DFT results

r²SCAN gives La2AgSn (P21/m) a number of electrons in occupied 5d states per La atom of 2.1, a centroid of the occupied La 5d PDOS (EF = 0) of -1.61 eV, a number of electrons in occupied 4f states per La atom of 0.1, a centroid of the occupied La 4f PDOS (EF = 0) of -1.29 eV, a number of electrons in occupied 4d states per Ag atom of 9.7 and a centroid of the occupied Ag 4d PDOS (EF = 0) of -5.10 eV.

r²SCAN gives Ca3SnSi2O9 (P21/c) a number of electrons in occupied 2p states per O atom of 5.2 and an occupied O 2p band center relative to the valence band maximum of -2.13 eV.

r²SCAN gives PaZrCo2 (Amm2) a number of electrons in occupied 3d states per Co atom of 7.8 and a centroid of the occupied Co 3d PDOS (EF = 0) of -2.03 eV.

r²SCAN predicts that Ba3AgAu2 (Cmmm) has a number of electrons in occupied 5p states per Ba atom of 6.0, a centroid of the occupied Ba 5p PDOS (EF = 0) of -14.36 eV, a number of electrons in occupied 4d states per Ag atom of 9.9, a centroid of the occupied Ag 4d PDOS (EF = 0) of -4.97 eV, a number of electrons in occupied 5d states per Au atom of 9.9 and a centroid of the occupied Au 5d PDOS (EF = 0) of -4.55 eV.

r²SCAN gives SrSnWO6 (P-31c) a number of electrons in occupied 2p states per O atom of 5.0 and an occupied O 2p band center relative to the valence band maximum of -1.84 eV.

r²SCAN gives Zr3NiS (Pnma) a number of electrons in occupied 4d states per Zr atom of 3.1, a centroid of the occupied Zr 4d PDOS (EF = 0) of -2.09 eV, a number of electrons in occupied 3d states per Ni atom of 8.8, a centroid of the occupied Ni 3d PDOS (EF = 0) of -2.48 eV, a number of electrons in occupied 3p states per S atom of 4.5 and a centroid of the occupied S 3p PDOS (EF = 0) of -5.69 eV.

r²SCAN predicts that LiBe4P3 (R-3m) has a number of electrons in occupied 3p states per P atom of 3.8 and an occupied P 3p band center relative to the valence band maximum of -3.34 eV.

r2SCAN+rVV10 predicts that Cu5Si2Te7 (C2) has a number of electrons in occupied 3d states per Cu atom of 9.8, a centroid of the occupied Cu 3d PDOS (EF = 0) of -2.49 eV, a number of electrons in occupied 3p states per Si atom of 2.5, a number of electrons in occupied 5s states per Te atom of 1.8, a centroid of the occupied Te 5s PDOS (EF = 0) of -11.74 eV and a number of electrons in occupied 5p states per Te atom of 4.5.

r²SCAN gives La5AuSi2 (I4/mcm) a number of electrons in occupied 5d states per La atom of 2.2, a centroid of the occupied La 5d PDOS (EF = 0) of -1.49 eV, a number of electrons in occupied 4f states per La atom of 0.1, a centroid of the occupied La 4f PDOS (EF = 0) of -1.25 eV, a number of electrons in occupied 5d states per Au atom of 9.5 and a centroid of the occupied Au 5d PDOS (EF = 0) of -4.66 eV.

r²SCAN predicts that BaCa2Ga2 (I4/mmm) has a number of electrons in occupied 5p states per Ba atom of 6.0, a centroid of the occupied Ba 5p PDOS (EF = 0) of -14.13 eV, a number of electrons in occupied 4s states per Ga atom of 1.5, a centroid of the occupied Ga 4s PDOS (EF = 0) of -5.91 eV, a number of electrons in occupied 4p states per Ga atom of 3.1 and a centroid of the occupied Ga 4p PDOS (EF = 0) of -1.27 eV.

r²SCAN predicts that Mg2CoIr5B2 (P4/mbm) has a number of electrons in occupied 3d states per Co atom of 7.5, a centroid of the occupied Co 3d PDOS (EF = 0) of -3.61 eV, a number of electrons in occupied 5d states per Ir atom of 8.1, a centroid of the occupied Ir 5d PDOS (EF = 0) of -3.25 eV, a number of electrons in occupied 2p states per B atom of 2.7 and a centroid of the occupied B 2p PDOS (EF = 0) of -5.31 eV.

r²SCAN gives NiCr2S4 (C2/m) a number of electrons in occupied 3d states per Ni atom of 8.5, an occupied Ni 3d band center relative to the valence band maximum of -2.74 eV, a number of electrons in occupied 3d states per Cr atom of 4.8, an occupied Cr 3d band center relative to the valence band maximum of -2.47 eV, a number of electrons in occupied 3p states per S atom of 4.7 and an occupied S 3p band center relative to the valence band maximum of -3.57 eV.

r²SCAN predicts that LiYOTe (P4/nmm) has a number of electrons in occupied 4d states per Y atom of 1.4, an occupied Y 4d band center relative to the valence band maximum of -3.81 eV, a number of electrons in occupied 2p states per O atom of 4.9, an occupied O 2p band center relative to the valence band maximum of -3.78 eV, a number of electrons in occupied 5s states per Te atom of 1.7 and an occupied Te 5s band center relative to the valence band maximum of -10.43 eV.

r²SCAN predicts that ScCuAg (P4/mmm) has a number of electrons in occupied 3d states per Sc atom of 2.0, a centroid of the occupied Sc 3d PDOS (EF = 0) of -2.00 eV, a number of electrons in occupied 3d states per Cu atom of 9.7, a centroid of the occupied Cu 3d PDOS (EF = 0) of -3.04 eV, a number of electrons in occupied 4d states per Ag atom of 9.7 and a centroid of the occupied Ag 4d PDOS (EF = 0) of -5.48 eV.

r²SCAN gives SmCrGe3 (P63/mmc) a number of electrons in occupied 5d states per Sm atom of 2.2, a centroid of the occupied Sm 5d PDOS (EF = 0) of -3.75 eV, a number of electrons in occupied 3d states per Cr atom of 5.2, a centroid of the occupied Cr 3d PDOS (EF = 0) of -2.47 eV, a number of electrons in occupied 4s states per Ge atom of 1.4 and a centroid of the occupied Ge 4s PDOS (EF = 0) of -9.38 eV.

r²SCAN gives YPd2Ga4 (Pnma) a number of electrons in occupied 4p states per Ga atom of 2.1 and a centroid of the occupied Ga 4p PDOS (EF = 0) of -3.40 eV.

r²SCAN predicts that BaNiPdSn2 (I-4m2) has a number of electrons in occupied 5s states per Sn atom of 1.6, a centroid of the occupied Sn 5s PDOS (EF = 0) of -7.45 eV, a number of electrons in occupied 5p states per Sn atom of 3.1 and a centroid of the occupied Sn 5p PDOS (EF = 0) of -2.55 eV.

r²SCAN gives Ca3In2Ga (P-3m1) a number of electrons in occupied 5s states per In atom of 1.6, a centroid of the occupied In 5s PDOS (EF = 0) of -5.34 eV, a number of electrons in occupied 5p states per In atom of 2.7, a centroid of the occupied In 5p PDOS (EF = 0) of -1.62 eV, a number of electrons in occupied 4s states per Ga atom of 1.6 and a centroid of the occupied Ga 4s PDOS (EF = 0) of -5.77 eV.

r²SCAN gives La2Ga3Al2 (Cmcm) a number of electrons in occupied 4p states per Ga atom of 2.2, a centroid of the occupied Ga 4p PDOS (EF = 0) of -2.59 eV, a number of electrons in occupied 3p states per Al atom of 1.9 and a centroid of the occupied Al 3p PDOS (EF = 0) of -3.21 eV.

r2SCAN+rVV10 predicts that Ba2SeF2 (Fddd) has a number of electrons in occupied 5p states per Ba atom of 6.0, an occupied Ba 5p band center relative to the valence band maximum of -12.08 eV, a number of electrons in occupied 4p states per Se atom of 5.4, an occupied Se 4p band center relative to the valence band maximum of -0.66 eV, a number of electrons in occupied 2p states per F atom of 5.7 and an occupied F 2p band center relative to the valence band maximum of -4.74 eV.

r²SCAN predicts that Cs2WO4 (Pnma) has a number of electrons in occupied 5p states per Cs atom of 5.9, an occupied Cs 5p band center relative to the valence band maximum of -5.86 eV, a number of electrons in occupied 5d states per W atom of 3.3, an occupied W 5d band center relative to the valence band maximum of -2.74 eV, a number of electrons in occupied 2p states per O atom of 4.9 and an occupied O 2p band center relative to the valence band maximum of -1.25 eV.

r2SCAN+rVV10 predicts that C12H8CuN4O2 (P-1) has a number of electrons in occupied 2p states per N atom of 3.7, an occupied N 2p band center relative to the valence band maximum of -4.12 eV, a number of electrons in occupied 1s states per H atom of 0.7 and an occupied H 1s band center relative to the valence band maximum of -6.41 eV.

r²SCAN predicts that Sr2Pd4AgIn3 (P-4m2) has a number of electrons in occupied 4d states per Pd atom of 9.5, a centroid of the occupied Pd 4d PDOS (EF = 0) of -2.91 eV, a number of electrons in occupied 4d states per Ag atom of 9.9, a centroid of the occupied Ag 4d PDOS (EF = 0) of -4.68 eV, a number of electrons in occupied 5s states per In atom of 1.4 and a centroid of the occupied In 5s PDOS (EF = 0) of -5.72 eV.

r²SCAN predicts that Y3TiO5(OH)3 (P21/m) has a number of electrons in occupied 1s states per H atom of 0.3 and an occupied H 1s band center relative to the valence band maximum of -5.23 eV.

r²SCAN predicts that ZrTi2PdO (I4/mcm) has a number of electrons in occupied 2p states per O atom of 4.9 and a centroid of the occupied O 2p PDOS (EF = 0) of -7.79 eV.

r²SCAN predicts that Y3FeZn (C2/m) has a number of electrons in occupied 4d states per Y atom of 2.2, a centroid of the occupied Y 4d PDOS (EF = 0) of -1.42 eV, a number of electrons in occupied 3d states per Fe atom of 6.8, a centroid of the occupied Fe 3d PDOS (EF = 0) of -2.47 eV, a number of electrons in occupied 3d states per Zn atom of 9.9 and a centroid of the occupied Zn 3d PDOS (EF = 0) of -7.23 eV.

r²SCAN predicts that YZr2 (Cmcm) has a number of electrons in occupied 4d states per Y atom of 2.1, a centroid of the occupied Y 4d PDOS (EF = 0) of -1.27 eV, a number of electrons in occupied 4d states per Zr atom of 3.1 and a centroid of the occupied Zr 4d PDOS (EF = 0) of -1.19 eV.

r2SCAN+rVV10 predicts that Na4Bi3InTe8 (R-3m) has a number of electrons in occupied 5s states per Te atom of 1.8, an occupied Te 5s band center relative to the valence band maximum of -10.14 eV, a number of electrons in occupied 5p states per Te atom of 4.6 and an occupied Te 5p band center relative to the valence band maximum of -1.59 eV.

r2SCAN+U gives Ba6Co5O15 (P1) a number of electrons in occupied 5p states per Ba atom of 5.9, an occupied Ba 5p band center relative to the valence band maximum of -10.97 eV, a number of electrons in occupied 3d states per Co atom of 7.0, an occupied Co 3d band center relative to the valence band maximum of -3.45 eV, a number of electrons in occupied 2p states per O atom of 5.1 and an occupied O 2p band center relative to the valence band maximum of -2.45 eV.

r²SCAN predicts that K5Zr2F13 (C2/m) has a number of electrons in occupied 3p states per K atom of 6.0, an occupied K 3p band center relative to the valence band maximum of -9.22 eV, a number of electrons in occupied 4d states per Zr atom of 1.5, an occupied Zr 4d band center relative to the valence band maximum of -2.41 eV, a number of electrons in occupied 2p states per F atom of 5.7 and an occupied F 2p band center relative to the valence band maximum of -1.27 eV.

r²SCAN predicts that Sc2AgGa9 (P4/mmm) has a number of electrons in occupied 3d states per Sc atom of 2.1, a centroid of the occupied Sc 3d PDOS (EF = 0) of -2.36 eV, a number of electrons in occupied 4d states per Ag atom of 9.7, a centroid of the occupied Ag 4d PDOS (EF = 0) of -5.74 eV, a number of electrons in occupied 4s states per Ga atom of 1.1 and a centroid of the occupied Ga 4s PDOS (EF = 0) of -6.30 eV.

r²SCAN gives Th3Pt4Al4 (Immm) a number of electrons in occupied 3p states per Al atom of 2.1 and a centroid of the occupied Al 3p PDOS (EF = 0) of -3.26 eV.